First-principles data

hybrid DFT (HSE06) run on ZrO₂ [P4₂/nmc], Be substituting for Zr finished: 0–0 transition energy for electron capture starting from charge state +4 = 4.65 eV, Franck–Condon shift for electron capture at charge +4 = 1.62 eV, mean phonon energy of the q → q − 1 electron-capture transition with q = +4 = 116 meV, configuration-coordinate crossing-point barrier for electron capture by the +4 charge state = 1.42 eV, PL peak position for radiative electron capture by the +4 charge state = 3.03 eV, emission linewidth at 300 K for electron capture by the +4 charge state = 1.03 eV
DFT (r2SCAN) run on non-crystalline In–Ga–Zn oxide with [In]:[Ga]:[Zn] = 1:3:6, O atom (bonded to 1 In, 1 Ga and 2 Zn; 2.89 Å from the defect) at interstitial H (charge +1; as a hydroxyl; nearest metals Zn at 2.5 Å, Zn at 2.5 Å, In at 2.7 Å, Ga at 2.9 Å and Zn at 3.0 Å) (remark: not checked against measurements; a learned potential made the glass; the structure isn't a minimum in HSE06; without the cell's charged background, about 0.2 eV higher per unit of positive charge; with the core hole its sign may differ) finished: initial-state oxygen 1s core-electron binding energy minus its mean value in the film without defects = 0.44 eV, initial-state O 1s core-level binding energy shift relative to the same atom in the defect-free structure = 0.15 eV
HSE06 ΔSCF on r2SCAN+rVV10 geometries run on α-cristobalite SiO₂(101) with 4.9 Q³ silanols/nm², N atom (in a molecule with no bond to the surface; bonded to 2 C and Si) of intact adsorbed SiMe2(NMe2)2, adsorbate coverage of 0.61 per nm² (remark: its lab check passed, but had no case like this) finished: E_B(N 1s) (adsorbate-free surface E_vac = 0, calibrated to one experimental line) = 403.96 eV
DFT (r2SCAN) run on W [Im3̄m], freestanding 1.12-nm-thick (110)-oriented thin film, 5-layer slab finished: Fermi-level DOS per atom = 0.639 states/(eV atom)
HSE06 (partly with r2SCAN force constants) + T-matrix and Boltzmann transport run on 4H-SiC [P63mc], Cl on C's site, 4H polytype, hexagonal (h) C site, charge +3, no free-carrier scattering, 1e20 defects/cm³, averaged over directions (remark: the same calculation in r2SCAN missed its lab check on dopants that give free carriers; the defect's scattering is probably a little low; from a small supercell, whose images affect the defect strongly) finished: κ_lat at 300 K with the defect modeled as a pure force-constant perturbation = 280 W/(m·K)
HSE06 (relaxed in HSE06) run on oxygen interstitial (O_i) in amorphous In-Ga oxide with In:Ga = 3:1, site with a peroxide configuration at q = 0, O–Ga = 1.90 Å and O–In = 2.24, 2.45 Å on one O, O–In = 2.18, 2.28 Å on the other (remark: a learned potential made the glass; not checked against measurements, and a related check on crystals missed; one site in one model) finished: acceptor level (0/1-) below E_c = -0.02 eV, double acceptor level (1-/2-) below E_c = 1.24 eV, transition level (0/2-) above E_v = 1.70 eV, acceptor ionization energy (0/1-) = 2.32 eV, double acceptor level (1-/2-) above E_v = 1.07 eV
ωB97X-D3(BJ) run on gas-phase ligand-exchange TS for SiCl(CH₃)₃ + AlH₃ → SiHCl(CH₃)₂ + AlH₂(CH₃), on the singlet potential energy surface finished: r_Si–C (breaking bond) = 2.45 Å, order of the breaking silicon-carbon bond from Mayer analysis = 0.42, r_Al–H (breaking bond) = 1.67 Å, order of the breaking aluminum-hydrogen bond from Mayer analysis = 0.41, Si···H separation in the nascent bond = 1.64 Å, Mayer bond order of the forming Si-H bond = 0.48
DFT (r2SCAN) run on InGaZnO₄ (R3m) containing 1.4×10²¹ cm⁻³ of Nb_Zn defects (11.1% of Zn sites), crystalline, separate Ga and Zn layers, periodic dopants (q = 0), undoped r2SCAN cell, w/o SOC (remark: the same calculation in HSE06 missed its lab check) finished: absorption-edge blueshift of the pristine host in the rigid-band approximation (RBA) at equivalent electron doping = 1.350 eV, electron optical mass (pristine host, rigid-band model, same carrier concentration) = 0.467 m₀, unscreened free-carrier plasma energy from rigid filling of the undoped host's conduction bands to the same electron concentration = 2.01 eV
B2GP-PLYP-D3(BJ)//ωB97X-D3(BJ) run on the gas-phase ion-pair formation e⁻ + Al(EtCp)Me2 → AlMe2⁺ + EtCp⁻ + e⁻ (remark: not checked against measurements) finished: thermochemical threshold at 0 K = 7.72 eV
collision theory for hard spheres 5 Å across run on gas-phase insertion reaction of SiH₂ with Ta(CH₃)₃Cl₂ giving Ta(SiH₂Cl)(CH₃)₃Cl (remark: not checked against measurements; no saddle was found, and the real rate may be far lower; may be far slower at low pressure) finished: log10 k_∞ at 100 °C (upper limit, k_∞ in cm³ molecule⁻¹ s⁻¹) = -9.4, log10 k_∞ at 200 °C (upper limit, k_∞ in cm³ molecule⁻¹ s⁻¹) = -9.3, log10 k_∞ at 300 °C (upper limit, k_∞ in cm³ molecule⁻¹ s⁻¹) = -9.3, log10 k_∞ at 400 °C (upper limit, k_∞ in cm³ molecule⁻¹ s⁻¹) = -9.2
DFT (r2SCAN) run on non-crystalline InGaZnO₄, Ga atom (bonded to 4 O; 3.12 Å from the defect) at interstitial H (charge -1; as a hydroxyl; nearest metals Zn at 2.3 Å, Ga at 2.3 Å, Ga at 2.5 Å, Ga at 2.6 Å and Zn at 2.9 Å) (remark: not checked against measurements; a learned potential made the glass; it may ionize in a larger cell; metals trap two of the electrons, and in HSE06 such forms are almost never as stable as charge +1; without the cell's charged background, about 0.2 eV higher per unit of positive charge; with the core hole its sign may differ) finished: initial-state gallium 1s core-electron binding energy minus its mean value in the film without defects = -0.07 eV, initial-state Ga 1s core-level binding energy shift relative to the same atom in the defect-free structure = -0.02 eV
rev-vdW-DF2 run on Al(hfac)(CH3)2 adsorbed on Rh(111), hfac: hexafluoroacetylacetonate (remark: this method missed its lab check; a bond is so stretched that an adsorbate may be little more than its pieces; some starts fell apart, so it may be short-lived) finished: adsorption energy ΔE_ads (exothermic negative) = -2.60 eV, E_f [Al(s)/CH₄(g)/H₂O(g)/HF(g)/H₂(g) references] = 6.56 eV
rev-vdW-DF2 run on single N atom adsorbed on the pristine β-Mo₂N(001) surface (remark: the same calculation in r2SCAN+rVV10 missed its lab check on barriers) finished: ΔE_hop, easy direction = 1.335 eV, hopping diffusion barrier E_hop along the next-easiest direction after the easiest = 2.317 eV
HSE06 on r2SCAN geometries run on non-crystalline In-Zn oxide of metal composition In:Zn = 1:3, Zn atom (neighbours O at 1.90, 1.91 and 1.99 Å; H at 1.70 Å; nearest metal Zn at 2.78 Å; 1.7 Å from the defect) at an O vacancy holding two H (charge +1; as two H on metals; the missing O was bonded to 2 In and 2 Zn; nearest metals Zn at 1.8 Å, Zn at 2.4 Å, In at 2.5 Å, In at 2.6 Å and Zn at 2.7 Å) (remark: a learned potential made the glass; the structure isn't a minimum in HSE06; the isotropic part lacks core polarization; this form is never the stable one in HSE06) finished: contact hyperfine coupling to the Zn-67 nucleus = -73.6 MHz, ⁶⁷Zn hyperfine principal value (smallest in magnitude) = -60.3 MHz, intermediate-magnitude ⁶⁷Zn A-tensor principal component = -69.5 MHz, principal ⁶⁷Zn hyperfine coupling constant of largest magnitude = -90.9 MHz
r2SCAN+rVV10 run on bare RuAl(110), Cl atom (bonded to Si) of intact adsorbed SiHCl3, coverage 1.00 per nm² (remark: at best metastable, as a reacted form is lower) finished: d_Cl-Si = 2.03 Å, height h above the top non-H atom of the adsorbate-free slab = 5.4 Å
ωB97X-D3(BJ) run on reactant complex of the gas-phase reaction Ru(C2H5)Cp(CO) + Si(OH)(NH2)3 → RuH(OSi(NH2)3)(C2H5)Cp(CO), singlet; second reactant: a molecular model of a silanol on nitride; surface modeled: silicon nitride finished: molar entropy at 298 K and 1 bar referenced to the isolated reactants = -192.5 J/(mol K), bond length d_Ru–N of the additional bond between the two reacting species = 2.19 Å, Ru–N Mayer BO (additional inter-reactant bond) = 0.44, Hirshfeld group charge Q of the atoms originating from the first reactant = -0.17 e
r2SCAN-D4//ωB97X-D3(BJ) run on the product complex of the gas-phase silylation Ir(C2H4)2Cp + SiH4 → Ir(C2H4)2(SiH3) + CpH, singlet (remark: not checked against measurements) finished: H − H(separated reactants) at 298 K = -23.2 kJ/mol
r2SCAN+rVV10//PBE0-D3(BJ) run on gas-phase reaction SiH3N(C(CH3)(NCH(CH3)2))(CH(CH3)2) → SiH3N(C(CH3)(NCHCH3))(CH(CH3)2) + CH3 (remark: not checked against measurements) finished: reaction enthalpy at 298 K = 276.0 kJ/mol
DFT (r2SCAN) run on extra Mo atom in organosilicate glass (SiCOH) with CH₂ as a quarter of its bridges, q = +2, ensemble mean over amorphous models, lowest-energy site in each (remark: this method missed its lab check; the glass is a bond-switching model) finished: distance from Mo to its nearest neighbor = 2.15 Å
r2SCAN-D4//ωB97X-D3(BJ) run on gas-phase ion-pair formation e⁻ + RhCp(CO)(SMe2) → RhCp(CO)⁻ + Me2S⁺ + e⁻ (remark: not checked against measurements) finished: thermochemical threshold at 0 K = 8.64 eV
ωB97M-V with measured sublimation enthalpies run on the reaction Mo(N(CH3)2)4(g) + 4 O2(g) → Mo(s) + 8 CO(g) + 12 H2(g) + 2 N2(g) (remark: this method missed its lab check) finished: Δ_rH(298 K) = -9.63 eV
HSE06-D3(BJ)//r2SCAN+rVV10 run on solid NiCl₂ [R-3m], etch reaction NiCl2(s) + CH4(g) → NiCl(CH3)(g) + HCl(g) (remark: only r2SCAN+rVV10 has a lab check's verdict) finished: energy of the overall reaction per atom removed = 4.36 eV
HSE06 ΔSCF on r2SCAN+rVV10 geometries run on gaseous trisilylamine (SiH3(NSi2H6)), N atom (bonded to 3 Si), isolated molecule finished: N 1s binding energy (referenced to the vacuum level, calibrated to one measured line) = 403.87 eV, N 1s binding energy shift relative to N bonded to 3 H in gas-phase NH₃ = -1.65 eV
transition-state theory on optB88-vdW//r2SCAN+rVV10 run on bare TiN(100), reaction MoO2Cl2 → MoO2Cl* + Cl* at a full inhibitor layer of butylamine (bound by BuNH2 → C4H10N* + ½ H2; 5.6 per nm²), 1.78 nm² cell, gas at 10 Pa (remark: not checked against measurements; from a constrained structure, not a true saddle; the inhibitors move aside, over an unknown barrier; the rate leaves out the wait in a deeper state, so may be far too fast; the top may be a constrained point on the way into the layer; with estimated vibrations) finished: log10 of the forward rate constant from the adsorbed state (s⁻¹) at 400 °C = 7.5
scalar-relativistic r2SCAN run on free pair of neutral calcium and platinum atoms, lowest electronic state located, positive if the negative end points away from Pt finished: electric dipole moment at an internuclear distance of 0.7 Å = -2.67 D, electric dipole moment at an internuclear distance of 0.8 Å = -1.60 D, electric dipole moment at an internuclear distance of 0.9 Å = -2.08 D, electric dipole moment at an internuclear distance of 1 Å = -3.03 D, electric dipole moment at an internuclear distance of 1.1 Å = -4.03 D, electric dipole moment at an internuclear distance of 1.2 Å = -4.86 D
PBEsol ΔSCF on r2SCAN+rVV10 geometries run on bare CoSi2(111), ending in a Si-Co-Si trilayer, surface Co atom (bonded to 7 Si, and to Cl and Ti of the adsorbate; 0.4 Å below the adsorbate-free surface's top heavy atom) beside reacted TiCl4 (split into Cl3Ti (on Co and Si) and Cl (on Co and Si)), coverage 0.91 per nm² (remark: its lab check passed, but had no case like this; other products may be lower) finished: Co 2p3/2 core-level shift with respect to the substrate line = -0.10 eV
transition-state theory on rev-vdW-DF2//r2SCAN+rVV10 run on amorphous HfO2 with 6.7 OH per nm², reaction C5H7O2* + H2 → Hacac + H* at a full inhibitor layer of acetylacetone (enol) (bound by Hacac + OH* → C5H7O2* + H2O; 3.3 per nm²), 1.19 nm² cell, gas at 10 Pa (remark: r2SCAN+rVV10 missed its lab check on layers' densities and losses; a lower path may exist; no saddle was found; one patch of a glass that a learned potential made) finished: log10 of the reactive sticking coefficient at 250 °C = -17.5
r2SCAN+rVV10 run on free-standing fluorite (Fm-3m) CeO₂(111) slab with 5 cation layers, 7 H₂O(ads) per side per cell, cell area 51 Å² (remark: not checked against measurements; some molecules are loosely bound and turn easily; sensitive to the arrangement of H; the k-mesh can miss a band edge) finished: ionisation energy I (mean of top and bottom faces) = 5.95 eV, mean of the top- and bottom-surface EAs = 3.82 eV, calculated VBM–CBM gap (counting any surface states) = 2.1 eV
CCSD(T)//ωB97X-D3(BJ) run on dissociative ionization of gaseous CCl₂I₂ into CCl₂I + I⁺ + 2 e⁻ by electron impact finished: thermochemical threshold at 0 K = 11.86 eV
transition-state theory on rev-vdW-DF2//r2SCAN+rVV10 run on clean Ru(0001), reaction TiCl4 → TiCl3* + Cl* at a full inhibitor layer of acetylacetone (enol) (bound by Hacac → C5H7O2* + ½ H2; 2.5 per nm²), 1.57 nm² supercell, gas pressure 10 Pa (remark: not checked against measurements; from a constrained structure, not a true saddle; other bonds change too; the inhibitors move aside, over an unknown barrier; the product can fall back, so it assumes a further step that takes 1 s; the top may be a constrained point on the way into the layer; with estimated vibrations) finished: log₁₀ of the net reaction rate per surface site (s⁻¹) at 150 °C, side reactions ignored = -2.3, log₁₀ of the net reaction rate per surface site (s⁻¹) at 250 °C, side reactions ignored = -4.3, log₁₀ of the net reaction rate per surface site (s⁻¹) at 350 °C, side reactions ignored = -5.6
scalar-relativistic MP2 run on an isolated pair of neutral F and Ir atoms, lowest electronic state found, relative to the separate atoms (remark: not checked against measurements; lacks spin-orbit coupling, which matters here) finished: interatomic potential energy U(r) at r = 1.4 Å = 1.747 eV, interatomic potential energy U(r) at r = 1.5 Å = -1.372 eV, interatomic potential energy U(r) at r = 1.6 Å = -2.876 eV
hybrid DFT (HSE06) run on N occupying the oxygen site in amorphous 2:3:1 In-Ga-Zn oxide, O site originally coordinated by two Ga (1.95, 2.12 Å) and two In (2.13, 2.30 Å), Fermi level at the CBM, relative to ½N₂ and ½O₂ (remark: a learned potential made the glass; not checked against measurements, and a related check on crystals missed; one site in one model) finished: formation energy at charge +1 = 5.55 eV, formation energy at charge -1 = 3.58 eV